First-principles data

non-crystalline In–Ga–Zn oxide with [In]:[Ga]:[Zn] = 2:1:3, In atom (bonded to 5 O; to 6 O without the defect; 2.41 Å from the defect) at an O vacancy (charge +2; the missing O was bonded to 3 In and 1 Zn; nearest metals In at 2.2 Å, Zn at 2.4 Å, In at 2.4 Å, In at 2.5 Å and Zn at 2.8 Å)
functional: DFT (r2SCAN)
remark: such values missed their lab check, which had only other elements; a learned potential made the glass
quadrupole coupling C_Q of ¹¹⁵In: 311 MHz
field-gradient asymmetry η: 0.45

loss of one F atom from adsorbed SiFI2 to the Co/Si-terminated CoSi2(110) surface, leaving SiI2* and F*
functional: harmonic transition-state theory on RPBE//rev-vdW-DF2
log10 of the forward rate constant in s⁻¹ (200 °C): 4.9
log10 of the forward rate constant in s⁻¹ (300 °C): 6.2
log10 of the forward rate constant in s⁻¹ (400 °C): 7.1

amorphous GaZnO_x (Ga/Zn = 2/1), O atom (bonded to 1 Ga and 2 Zn; 3.92 Å from the defect) at interstitial H (charge +1; as a hydroxyl; nearest metals Ga at 2.4 Å, Zn at 2.5 Å, Zn at 2.6 Å, Ga at 2.8 Å and Ga at 3.1 Å)
functional: DFT (r2SCAN)
remark: not checked against measurements; a learned potential made the glass; without the cell's charged background, about 0.2 eV higher per unit of positive charge; with the core hole its sign may differ
initial-state O 1s binding-energy shift (relative to its element's mean in the defect-free film): -0.09 eV
initial-state O 1s binding-energy shift (relative to the same atom without the defect): 0.25 eV

Ru2Al3 in I4/mmm, free-standing 1.31 nm thick (110) film, 6 atomic layers, 300 K, current along [1-10]
functional: DFT (r2SCAN)
remark: not checked against measurements
ballistic conductance per width: 8.36 G₀/nm
ballistic conductance per cross-sectional area: 0.496 ×10¹⁵ S/m²
ratio to the bulk's ballistic conductance per area: 0.966
ratio to the bulk's conductivity (at the same constant relaxation time): 0.633

In-site-doped InP (F-43m) with 3.1×10²⁰ Pb atoms per cm³ (1.56% of that sublattice), periodic array of neutral dopants, at the undoped r2SCAN+rVV10 lattice, no spin-orbit coupling
functional: LAK on r2SCAN geometries
remark: not checked against measurements
magnetic moment per dopant: 0.98 μB
magnetic moment on Pb: 0.16 μB
magnetic moment on Pb's neighbors: 0.47 μB

Ir diffusion along the coincidence interface between Rh (111) and the Al-terminated (0001) face of α-Al2O3, matched at 3:1 surface cells, rotated by 30°, Al2O3 strained by -2.2% and -2.2%
functional: DFT (r2SCAN)
remark: this method missed its lab check; an idealized interface; the cell's two interfaces act on each other across the thin layer
activation energy including any defect formation (along [-101]): 2.94 eV
activation energy including any defect formation (along [1-21]): 2.94 eV
activation energy in the easiest direction minus the bulk's: -1.13 eV
activation energy in the easiest direction minus the bulk's, plus the segregation energy: -1.18 eV

added V atom in a-Si3N4, mean over cells' lowest sites
functional: DD-PBE0 on r2SCAN geometries
remark: not checked against measurements; a learned potential made the glass; the guest binds to a flaw of the glass in some cells; charge or spin leaves the guest in some cells; inside a band
transition level above valence band (+4/+3): -0.18 eV

Al(Me-amd)(C2H5)2 adsorbed on Al/Ru-terminated RuAl(110), Me-amd: N,N'-dimethylacetamidinate
functional: optB88-vdW//rev-vdW-DF2
remark: the same calculation in rev-vdW-DF2 missed its lab check
adsorption energy (negative if bound): -2.32 eV
formation energy (against Al(s), CH4(g), NH3(g) and H2(g)): 3.50 eV

θ-Al2O3 in C2/m, platinum diffusing interstitially, path: the lowest for long-range travel along one line, charge +2
functional: DFT (PBEsol)
remark: a rival form or path lies close; not checked against measurements
migration volume (positive if pressure raises the barrier): -2.2 Å³
slope of the migration barrier with tensile biaxial strain in the (001) plane: 106 meV/%
slope of the migration barrier with tensile strain under uniaxial stress along [100]: -118 meV/%

surface-hydroxylated anatase TiO2(001) (4.7 OH_t/nm²), C atom (in C9H24N3Ti; bonded to 2 H, N and C; one of 3 alike) of the adsorbed product of the step O-H* + Ti(NEtMe)4 → O-Ti(NEtMe)3* + HNEtMe, coverage 0.78 per nm²
functional: PBEsol ΔSCF on r2SCAN+rVV10 geometries
remark: its lab check passed, but had no case like this; the real surface's full reconstruction is left out; the product may have lower forms
core-level C 1s binding energy (from the vacuum level of the adsorbate-free surface, calibrated to one measured line): 290.63 eV

wurtzite GaN in P63mc, complex of a boron-for-gallium substitution and a lithium-for-gallium substitution, charge -1, spin 1/2, about C1 symmetry, nucleus: Ga with 4 N at 1.94 to 2.00 Å, 3.27 Å from the atom with the most spin
functional: r2SCAN on HSE06 geometries
net spin on the atom (in its Voronoi cell): -0.002 electrons

polar orthorhombic (Pca21) HfO2 with Li on 6.25% of the cation sites and compensating vacancies on 4.69% of the O sites, stress-free, one quasi-random Hf30Li2O61 cell
functional: r2SCAN+rVV10
remark: not checked against measurements; uncertain, as one strain is very soft
Hill bulk modulus: 200 GPa
Hill shear modulus: 86 GPa

amorphous InGaZnO4 with 6.9 OH per nm², band of the bend of OH bonded to Al and In (the higher in wavenumber of 2 such; one mode per cell) at the reacting site before the step O-AlCl2* + H2O → O-AlCl(OH)* + HCl (earlier: AlCl3 monomer binds at O-H and loses Cl as HCl), 1.2 nm² cell
functional: DFT (PBEsol)
remark: not checked against measurements; one small patch, and a learned potential made the glass; rough, from few k-points
infrared intensity (per cell, summed over both in-plane directions): 63 km/mol

MoP in P-6m2, free-standing 3.02 nm thick (0001) film, 19 atomic layers, both faces Mo-terminated, with 5.5 N atoms/nm² adsorbed in an ordered layer on the top face
functional: DFT (r2SCAN)
height of N above the film's highest atom: 0.94 Å
shortest distance from adsorbed N to Mo: 1.94 Å

clean m-HfO2(-111), surface Hf atom (bonded to 6 O, and to O of the adsorbate; 1.2 Å below the adsorbate-free surface's top heavy atom) beside reacted tBuOH (split into C4H9O (on Hf) and H (on O)), coverage 0.76 per nm²
functional: PBEsol ΔSCF on r2SCAN+rVV10 geometries
remark: its lab check passed, but had no case like this; other products may be lower; less sure for a transition metal in a compound
core-level Hf 4f7/2 binding-energy shift (relative to the substrate's own line): -0.37 eV

reaction SiH3-OH + F⁻ (Si–O cleavage, aq), 3 further explicit waters, etchant at 1 mol/L, associative path
functional: r2SCAN-D4/SMD//B3LYP-D4
remark: this method missed its lab check
Gibbs energy of the product complex relative to the separated reactants (25 °C): 76.8 kJ/mol

4H-SiC, complex of a gallium-for-silicon substitution and a native carbon interstitial, 4H polytype, charge 0, spin 1/2, on the quasi-cubic site of Si, about Cs symmetry, nucleus: Si with 4 C at 1.79 to 1.86 Å, 1.79 Å from the atom with the most spin, mean of 2 alike
functional: hybrid DFT (HSE06)
remark: the isotropic part lacks core polarization
principal ²⁹Si hyperfine value (smallest in size): -73.1 MHz
principal ²⁹Si hyperfine value (middle in size): -73.9 MHz
principal ²⁹Si hyperfine value (largest in size): -108 MHz

AlCl2I/Ni2Al3(10-11) (Al-terminated)
functional: r2SCAN+rVV10//rev-vdW-DF2
remark: the same calculation in rev-vdW-DF2 missed its lab check on binding energies
harmonic free energy of adsorption at 10 Pa (200 °C): -1.49 eV
harmonic free energy of adsorption at 10 Pa (300 °C): -1.22 eV
harmonic free energy of adsorption at 10 Pa (400 °C): -0.97 eV

the aqueous cleavage of the Si-N bond of Si(NHSiH3)(NH2)2-NH2 (a cluster model of silicon nitride) by H2F3⁻, 3 further explicit waters, etchant at 1 mol/L, an alternative to the lowest path found, associative path
functional: r2SCAN-D4/SMD//B3LYP-D4
remark: this method missed its lab check; ωB97M-V's Si-N barriers are far below those from measured etch rates
Gibbs energy barrier at 25 °C (largest rise from the reactants or any minimum reached first): 27.3 kJ/mol

reactant complex of the gas-phase abstraction Co(tmeda)Cl2 + O → Co(CH3N(CH2)CH2CH2N(CH3)CH3)Cl2 + OH, quartet; tmeda: tetramethylethylenediamine
functional: r2SCAN-D4//ωB97X-D3(BJ)
remark: not checked against measurements
enthalpy at 298 K relative to the separated reactants: -240.0 kJ/mol

am-Ta2O5 with a surface OH concentration of 4.7 per nm², N atom (in C8H19N2Ta; bonded to 2 C and Ta) of the adsorbed product of the step O-H* + O-Ta(NtBu)(NEt2)2* → (O)2Ta(NtBu)(NEt2)* + HNEt2 (earlier: Ta(NtBu)(NEt2)3 binds at O-H and loses NEt2 as HNEt2), coverage 0.79 per nm²
functional: HSE06 ΔSCF on r2SCAN+rVV10 geometries
remark: not checked against measurements; one small patch, and a learned potential made the glass; the surface is metastable, as it has a lower form; the product may have lower forms
core-level N 1s binding-energy shift (relative to N bonded to 2 C and Ta in gaseous Ta(NtBu)(NEt2)3): -0.38 eV

clean Mo(110), C atom (bonded to O and 2 C, and to Mo of the surface; C-O 1.40 Å, C-C 1.46 to 1.51 Å, C-surface Mo 2.22 Å; one of 2 alike) of intact adsorbed Ru(acac)3, coverage 0.65 per nm²
functional: RPBE ΔSCF on r2SCAN+rVV10 geometries
remark: not checked against measurements; partly dissociated, with a bond stretched by over 18%; at best metastable, as a reacted form is lower
core-level C 1s binding-energy shift (relative to C bonded to 4 H in gaseous CH4, after adding the adsorbate-free surface's work function): -1.17 eV

Ni/ML-WSe2 (single adatom) at 3% biaxial tension
functional: r2SCAN+rVV10
remark: the adatom is metastable, as it's lower once it enters or rearranges the surface
distance to the nearest Se atom (at its lowest site): 2.23 Å
height above the clean surface's outermost atom (at its lowest site): 0.91 Å
Bader charge (at its lowest site): 0.22 e
magnitude of its Hirshfeld spin moment (at its lowest site): 0.00 μB

Ni atom inserted into amorphous WO3, Fermi level at mid-gap
functional: DFT (r2SCAN)
remark: not checked against measurements; a learned potential made the glass
most stable charge state: 2 e